First-principles data

[PBEsol] ordered Mg0.75Zn0.25O (space group R-3m), +0.8% uniaxial deformation along [1-100]: strain-induced change in total energy = 0.456 meV/atom, uniaxial normal stress (compression negative) = 2.174 GPa
[r²SCAN] ordered Ge0.125Si0.875 (space group Pmm2), +3% strain along [001], no Poisson relaxation: strain-induced change in total energy = 9.071 meV/atom, uniaxial normal stress (compression negative) = 4.748 GPa
[PET-OMAD-S (machine-learned potential)] chalcopyrite AgAlS2 (space group I-42d), +1.2% biaxial strain in the (001) plane: strain-induced change in total energy = 1.146 meV/atom, average in-plane stress (tensile positive) = 0.675 GPa
[r²SCAN] dihafnium sulfide (Hf2S) (space group P6_3/mmc), +2.4% strain along [11-20], no Poisson relaxation (remark: doubtful): strain-induced change in total energy = 7.056 meV/atom